Simulation summary

r2SCAN+rVV10 gives the (10-10) surface of LiPdBi in P63/mmc an E_vac − E_F of 2.95 eV.

r2SCAN meta-GGA gives RbNa11Rh6F36 in P3, trigonal a formation energy of -2.35 eV/atom.

r2SCAN+rVV10 gives the (111) surface of Bi2MgTe4 in Fd-3m a surface energy σ of 0.39 J/m2.

r2SCAN+rVV10 predicts that UNF3 in R-3c has a magnetization M of 0.00 μB/atom.

r2SCAN meta-GGA gives the (101) facet of YCoC in P42/mmc, tetragonal (slab: large) a hydrogen adsorption energy calculated with the r²SCAN functional of -0.69 eV.

r2SCAN meta-GGA gives Au3InSb2 in I4/mmm, tetragonal a V/N of 23.2 Å³/atom.

r2SCAN+rVV10 gives Cs2KIn4B4N4 in P-6m2, hexagonal a magnetization M of 0.00 μB/atom.

r2SCAN meta-GGA gives the (11-2) facet of Th2ZrO6 in C2/c, monoclinic an ionization potential of 6.20 eV.

r2SCAN+rVV10 gives MgAl4As4Te in Pca21, orthorhombic a V/N of 24.4 Å³/atom.

r2SCAN meta-GGA predicts that MnAl30HfO48 in P1, triclinic has a calculated density of 4.42 g/cm^3, an energy relative to competing phases of 127 meV atom⁻¹ and an E_coh per atom of 6.34 eV/atom.

DFT (PBEsol) predicts that Ag2Ti4O9 in P-3c1 has a bulk elastic modulus of 134 GPa.

r2SCAN+D4 predicts that YCuI4 in C2/m has a calculated density of 4.94 g/cm^3 and an energy relative to competing phases of 35 meV atom⁻¹.